Calculated properties

Task: estimate the r2SCAN result for the N_O defect in hafnon (HfSiO4) (total magnetic moment 1 μB for q = +2 and 0 μB for q = +1, metastable configuration at q = +1) (remark: one charge is never the lowest (negative U); the same atoms are lower as another defect; from an extrapolated curve; such barriers missed their lab check, and real ones can be far lower).
Answer: classical barrier for hole capture at charge state +1 (configuration-coordinate diagram) 0.05 eV and Marcus barrier height for hole trapping at the defect with charge +1 0.06 eV